At the ωB97X-D3(BJ) level, the gas-phase protolysis Hf(CH3O)4 + PH3 → Hf(CH3O)3(PH2) + CH3OH shows a reacting Hf-O bond length in reactant 1 of 1.93 angstrom, a Mayer bond order of the reacting Hf-O bond in the first reactant of 0.98, an atomic charge of Hf in the first reactant from Hirshfeld population analysis of 0.88 e, a second reactant's reacting H–P bond length of 1.42 angstrom and a H–P Mayer bond order in the second reactant (reacting bond) of 0.98.